When Sn on Ga's site next to interstitial F in wurtzite GaN [P63mc] (charge +1, spin 1/2, about C1 symmetry, nucleus: Ga with 4 N at 1.92 to 1.97 Å, 1.94 Å from the atom with the most spin) is calculated with DD-PBE0 on HSE06 geometries (remark: the isotropic part lacks core polarization), the isotropic hyperfine parameter a(⁶⁹Ga) is -71.9 MHz and the b(⁶⁹Ga) (axial hf term, A∥ = a + 2b) is -1.74 MHz.